DFT results

F1 Na3 Te1 (space group Pm-3m) / DFT (r2SCAN) / net moment 0.00 μB/atom
lithium strontium antimonide (Li4SrSb2) (space group R-3m) / HSE06+D3 / net moment 0.00 μB/atom
CoNi7 intermetallic (space group P21/m) / DFT (r2SCAN) / net moment 0.88 μB/atom
Ag3 O12 S3 V1 (space group P-1) / DFT (r2SCAN) (remark: the magnetic order is undecided) / net moment 0.11 μB/atom
Hf1 S5 Sb2 (space group R-3m) / r2SCAN+rVV10 / net moment 0.00 μB/atom
Mg2PtGa intermetallic (space group P63/mmc) / DFT (r2SCAN) / net moment 0.00 μB/atom
body-centered cubic Ag3PO4 / DFT (r2SCAN) / net moment 0.00 μB/atom
manganese osmium silicide (Mn3Os2Si) (space group Immm) / DFT (r2SCAN) / net moment 0.01 μB/atom
As1 Li1 O6 Te1 (space group P-421m) / r2SCAN+rVV10 / net moment 0.00 μB/atom
KPtBi (space group Cmcm) / r2SCAN+rVV10 / net moment 0.00 μB/atom
Ba4RhPd3 intermetallic (space group P-3m1) / DFT (r2SCAN) / net moment 0.00 μB/atom
H2 Mg1 O4 Sn1 (space group P21/c) / r2SCAN+rVV10 / net moment 0.00 μB/atom
thallium silver oxide (TlAgO2) (space group R-3m) / DFT (r2SCAN) / net moment 0.00 μB/atom
Cs5Cd4As2Te2I3 (space group P4/mmm) / DFT (r2SCAN) / net moment 0.00 μB/atom
yttrium nickel germanide (YNi3Ge3) (space group P4/nmm) / DFT (r2SCAN) / net moment 0.00 μB/atom
Cd1 Cu1 Ge1 Li1 S4 (space group Pc) / DFT (r2SCAN) / net moment 0.00 μB/atom
tantalum oxide (Ta28O33) (space group Amm2) / DFT (r2SCAN) / net moment 0.00 μB/atom
Cu1 I1 Te1 Zn1 (space group R3m) / r2SCAN+rVV10 / net moment 0.00 μB/atom
Ca15 Ge1 Na1 O64 Y31 (space group R3m) / DFT (r2SCAN) / net moment 0.00 μB/atom
barium lanthanum silicide (BaLa4Si3) (space group I4/mcm) / DFT (r2SCAN) / net moment 0.00 μB/atom
potassium mercury gallium sulfide (KHg2GaS4) (space group I222) / r2SCAN+rVV10 / net moment 0.00 μB/atom
Li2WO4-II / DFT (r2SCAN) / net moment 0.00 μB/atom
Ti2O2(SO4)(OH)2·2H2O (space group C2/c) / DFT (r2SCAN) / net moment 0.00 μB/atom
Al2 O12 Pb1 Sb2 Sr3 (space group P-4m2) / DFT (r2SCAN) / net moment 0.00 μB/atom
V2Mo3O12 (space group Pca21) / r2SCAN+U / net moment 0.00 μB/atom
Mg3Si4O11 (space group Pmma) / DFT (r2SCAN) / net moment 0.00 μB/atom
palladium zirconium nitride (Pd8Zr27N24) (space group R32) / DFT (r2SCAN) / net moment 0.00 μB/atom
Co2GaAl (space group Fm-3m) / r2SCAN+rVV10 / net moment 0.00 μB/atom
SrCa3O4 (space group Pm-3m) / HSEsol / net moment 0.00 μB/atom
tungsten rhenium oxide (W5Re2O22) (space group C2) / r2SCAN+U+rVV10 / net moment 0.00 μB/atom
sodium strontium thorium nitride (Na2Sr2Th3N6) (space group R-3m) / r2SCAN+rVV10 / net moment 0.00 μB/atom
antiferroelectric orthorhombic PbHfO3 / r2SCAN+rVV10 / net moment 0.00 μB/atom